- a-InGaZnO₄ model prepared by cooling at 3 K/ps, Zn atom (bonded to 4 O; to 5 O without the defect; 3.92 Å from the defect) at interstitial H (charge -1; as a hydroxyl; nearest metals Ga at 2.3 Å, Zn at 2.5 Å, Zn at 2.6 Å, In at 3.0 Å and Zn at 3.1 Å): DFT (r2SCAN) (remark: not checked against measurements; a learned potential made the glass; it may ionize in a larger cell; metals trap two of the electrons, and in HSE06 such forms are almost never as stable as charge +1; without the cell's charged background, about 0.2 eV higher per unit of positive charge; with the core hole its sign may differ) initial-state Zn 1s binding-energy shift (relative to its element's mean in the defect-free film) 0.09 eV, initial-state Zn 1s binding-energy shift (relative to the same atom without the defect) 0.36 eV
- alpha-quartz SiO₂, Gaᵢ, at the energy minimum of the migration path: DFT (PBEsol) (remark: not checked against measurements) relaxation volume (charge +1, Fermi level at the valence band top) 29.5 Å³, relaxation volume (charge +1, Fermi level at the conduction band bottom) 42.1 Å³